an N vacancy with added 2 H near the interface of Si3N4 on the polar faces of Al0.25Ga0.75N, 1.2 Å into the amorphous Si3N4 from interface 1, the metal face, (0001), of Al0.25Ga0.75N against Si3N4 | HISS (remark: one site in one model; the defect moves or rebonds away from this site; the same calculation in HSE06 missed its lab check) | Fermi level position above the Al0.25Ga0.75N VBM where the stable charge state changes between +3 and +1: 1.86 eV